| Compound | Symmetry | System | Functional | Result |
|---|---|---|---|---|
| SrMgZnGa2 | I-4m2 | at 4 GPa | hybrid DFT (HSE06) | lowest optical phonon frequency at Γ (imaginary shown as negative) 100.8 cm^-1 |
| triclinic AgMnInTe3 | P1, no. 1 | biaxial ε∥ = -1.5%, (100) plane | DFT (r2SCAN) | frequency of the highest optical mode at Γ in the computed cell 199.3 cm^-1; maximum site-projected spin moment 4.445 μB; E_strain 2.315 meV atom⁻¹; ⟨σ∥⟩ (tension positive) -0.748 GPa |